According to rev-vdW-DF2, a layer of adsorbed CO on the Si-terminated IrSi(011) slab (axes labelled so that b < a < c) (slab cell with a surface area of 1.57 nm²) has a work function at an adsorbate density of 10.2 nm⁻² of 5.15 eV, a Δq_Bader per adsorbate (mean, negative for electron gain) at 10.2 nm⁻² of -0.31 e, a work function at an adsorbate density of 12.7 nm⁻² of 4.99 eV and a Δq_Bader per adsorbate (mean, negative for electron gain) at 12.7 nm⁻² of -0.29 e. According to ωB97M-V/SMD//B3LYP-D4 with no outer waters, the reaction of [Hg(H2O)6]²⁺ with C3H4N2 in water to give [Hg(C3H4N2)(H2O)5]²⁺ and H2O (ligand, in any protonation state: imidazole) (remark: this method missed its lab check; the method's mean absolute error on like measurements is 8.1 log units) has a log K for binding at 25 °C of 7.7 and a standard Gibbs free energy change for the reaction at 25 °C of -44.0 kJ/mol. At the ωB97M-V/SMD//B3LYP-D4 level, Si–Ge bond cleavage in SiH2(OH)-Ge(GeH3)3 (a cluster model of SiGe) by HF in aqueous solution (explicit solvation by 3 further H2O, 1 mol dm⁻³ etchant, by an associative mechanism) (remark: this method missed its lab check; ωB97M-V's barriers for Ge and SiGe are far above those from measured etch rates) shows a ΔG‡(25 °C, largest rise from reactants or any earlier minimum) of 54.6 kJ/mol, a common logarithm of the transition-state theory (TST) rate per bond per second in 1 molar etchant at 25 °C of 3.2 and a per-bond log_10(k_TST/L mol⁻¹ s⁻¹) at 25 °C in the dilute limit of 3.2. At the rev-vdW-DF2 level, HCN on C/Ir(111) at an C precoverage of 3.9 atoms/nm² (slab cell with a surface area of 1.03 nm²) (remark: the search may have missed a lower arrangement of the layer) shows a minimum adsorbate–surface N–Ir distance of 1.95 Å, an internal C-H bond length of the adsorbate of 1.07 Å and an internal C-N bond length of the adsorbate of 1.16 Å. At the LAK on r2SCAN geometries level, an O atom (bonded to 2 In and 2 Zn; 2.86 Å from the defect) at interstitial H (charge -1; as H on metal; nearest metals In at 2.0 Å, In at 2.0 Å, Zn at 2.4 Å, Zn at 2.8 Å and In at 3.6 Å) in amorphous indium gallium zinc oxide with an atomic ratio of In:Ga:Zn = 5:1:3 (remark: such values missed their lab check; a learned potential made the glass; usually not the lowest form at this charge) shows a ¹⁷O C_Q of 1.66 MHz. At the r2SCAN level, an Ru atom inserted into amorphous HfO2 (charge q = 0, average of all cells) (remark: a learned potential made the glass) shows a Bader atomic charge of Ru at the migration starting point of 0.27 e, a net spin moment at the initial site of the migration path of 0 μB, a nearest-neighbor distance of Ru in the initial state of migration of 2.04 Å and a glass strain energy at the initial minimum of the migration path of 1.43 eV. At the r2SCAN + SOC level, cubic tin monophosphide (remark: not checked against measurements) shows an electron-phonon coupling constant λ of 0.573, a transport EPC constant λtr of 0.664 and a logarithmic average phonon frequency ω_log of 19.3 meV. According to PBEsol on HSE06 geometries, interstitial F next to interstitial H in monoclinic HfO2 in P21/c (charge +1, spin 1/2, about C1 symmetry, nucleus: Hf with 7 O at 2.04 to 2.24 Å, 4.25 Å from the atom with the most spin) (remark: the isotropic part lacks core polarization) has a Hf-177 isotropic HFCC of 9.82 MHz and a dipolar ¹⁷⁷Hf hyperfine coupling constant T (A∥ = a_iso + 2T) of 3.25 MHz. According to rev-vdW-DF2//r2SCAN+rVV10, the reaction HfCpCl3 → Hf(C5H5)Cl2* + Cl* (HfCpCl3 = trichloro(cyclopentadienyl)hafnium) at a full inhibitor layer of aniline (bound by aniline → C6H6N* + ½ H2; 2.0 per nm²) on bare W(110) (1.48 nm² cell) (remark: not checked against measurements; from a constrained structure, not a true saddle) has a ΔETS (vs. separated reactants) of -0.88 eV. At the r2SCAN+rVV10 level, the reaction PCl3 → PCl2* + Cl* on Ge(100)-(2×1), with one H on each dimer atom (1.28 nm² cell) (remark: other bonds change too) shows a P–Ge bond length of the newly formed bond in the product of 2.36 Å and a Cl–Ge bond length of the newly formed bond in the product of 2.21 Å. At the r2SCAN level, an In atom (neighbours O at 2.07, 2.10, 2.14 and 2.18 Å; nearest metal Ga at 2.90 Å; 3.94 Å from the defect) with the most spin in its sphere at an O vacancy holding one H (charge 0; as H on metal; the missing O was bonded to 1 In and 2 Ga; nearest metals Ga at 1.8 Å, In at 2.1 Å, Ga at 2.7 Å, Ga at 3.5 Å and Ga at 3.6 Å) in amorphous In-Ga oxide (In:Ga = 1:5) (remark: a learned potential made the glass; it may ionize in a larger cell; this form is never the stable one in HSE06) shows a spin-up minus spin-down s-electron count in the atomic PAW sphere of 0.150 electrons, an atomic p spin population (PAW sphere) of 0.050 electrons and a spin-up minus spin-down d occupation in the atom's PAW sphere of 0.003 electrons. According to RPBE//rev-vdW-DF2, boron adatom on the (111) face of NiSi with both nickel and silicon in the terminating layer (remark: the same calculation in rev-vdW-DF2 missed its lab check) has a formation energy referenced to gas-phase BH3 and H2 of -0.80 eV. According to r2SCAN with semicore states, an O atom (bonded to 1 Ga and 2 Zn at 1.84 to 1.97 Å) in underdense amorphous InGaZnO4 of density 5.53 g/cm³ (pristine, quenched model 8) (remark: such values missed their lab check; a learned potential made the glass) has a ¹⁷O C_Q of 5.44 MHz. At the r2SCAN level, a Si dangling bond (backed by three N) with P in place of the Si near the interface of Si3N4 on the polar faces of GaN (1.0 Å from the N-face GaN (000-1) interface (interface 2) into the amorphous Si3N4) (remark: one site in one model; one charge is only metastable; the same calculation in HSE06 missed its lab check) shows a Fermi level position above the GaN VBM where the stable charge state changes between -1 and -2 of 3.41 eV. At the rev-vdW-DF2 level, the reaction cyclo[CH(SiH3)CHCHCHCH]* → (Cp)* + SiH3* on Co/Si-terminated CoSi(100) (remark: it probably has a faster way to split) shows a r(Si···C) of the scissile bond in the transition structure of 2.51 Å, a magnitude of the imaginary frequency at the transition state in the rigid-slab approximation of 200 1/cm, a Bader charge on the adsorbate in the transition state (net) of -0.38 e and a zero-point vibrational energy correction to the forward reaction barrier of -0.03 eV. At the LAK on r2SCAN geometries level, Si (Fd-3m) substitutionally doped with 1.5×10²¹ cm⁻³ Sb (3.12 at.%) (neutral dopants arranged periodically, fixed undoped r2SCAN cell, without spin-orbit interaction) (remark: the same calculation in HSE06 missed its lab check) shows an EF − EV of 1.449 eV, an optical effective mass of electrons m*_opt of 0.386 m_e and an unscreened plasma frequency of 2.35 eV. According to RPBE on r2SCAN+rVV10 geometries, single Fe atom on freestanding monolayer h-BN with one N vacancy (remark: the same calculation in r2SCAN+rVV10 missed its lab check) has a maximum binding energy over all sites, relative to the free atom (positive = bound) of 3.50 eV, an energy at the top of the pass-through barrier, relative to the atom far from the sheet of -0.32 eV, an energy at the global minimum site vs. adatom on the pristine sheet of -3.65 eV and an energy at the top of the pass-through path measured from the adatom state on the pristine monolayer of -0.47 eV. At the r2SCAN-D4//ωB97X-D3(BJ) level, the gas-phase DEA reaction OsO2Cl2 + e⁻ → OsO2Cl + Cl⁻ (remark: not checked against measurements) shows a 0 K thermochemical threshold energy of -0.96 eV. At the HSE06 on r2SCAN geometries level, a Ga atom (neighbours O at 1.84, 1.85 and 1.88 Å; nearest metal Zn at 2.83 Å; 1.7 Å from the defect) with the most spin in its sphere at an O vacancy holding one H (charge 0; as H on metal; the missing O was bonded to 1 Ga and 3 Zn; nearest metals Ga at 1.7 Å, Zn at 2.0 Å, Zn at 2.0 Å, Zn at 2.2 Å and Zn at 3.1 Å) in Ga-Zn-O in the amorphous phase (Ga:Zn at. ratio 1:5) (remark: not checked against measurements; a learned potential made the glass; this method's Ga and In couplings were 30 to 70% too small in two measured radicals; the isotropic part lacks core polarization; this form is never the stable one in HSE06) shows a Fermi contact term of the ⁶⁹Ga nucleus of 1610 MHz, a smallest-magnitude principal component of the ⁶⁹Ga HFC tensor of 1541 MHz, an intermediate-magnitude principal value of the ⁶⁹Ga hyperfine tensor of 1543 MHz and a ⁶⁹Ga hyperfine principal value (largest in magnitude) of 1747 MHz. According to r2SCAN+rVV10 with HSE06 band edges, interstitial C in 2H-WS2 in P63/mmc (remark: a lower state may be missing) has a most positive stable charge of 0.00 e and a lower end of the stable charge-state range of -2 e. According to r2SCAN on r2SCAN+rVV10 geometries, intact adsorbed MoO2Cl2 on bare RuAl(110) (coverage 1.00 per nm²) (remark: partly dissociated, with a bond stretched by over 18%; at best metastable, as a reacted form is lower) has an adsorbate-modified work function of 4.92 eV. According to ωB97M-V//ωB97X-D3(BJ), the gas-phase reaction MoF6 + SiH(NH2)3 → MoHF5 + SiF(NH2)3 (second reactant: a molecular model of a hydride on nitride; surface modeled: silicon nitride) has a κ_Eckart (highest TS, 100 °C) of 1, a κ_Eckart (highest TS, 200 °C) of 1, a κ_Eckart (highest TS, 300 °C) of 1 and a κ_Eckart (highest TS, 400 °C) of 1. According to ωB97X-D3(BJ), gaseous FeI3⁺ (quintet, rearranged, cation of: iron triiodide) has a zero-point vibrational energy of 0.053 eV. According to rev-vdW-DF2, the reaction Mo((CH3)3CN)2(N(CH3)2)(NH)* → Mo((CH3)3CN)2(HN(CH3)2)N* on Mo/N-terminated β-Mo2N(001) (remark: this method missed its lab check; the program warned about an electronic state; a much lower path may exist) has a forward barrier Ea,fwd, referenced to the adsorbed reactant of 2.09 eV.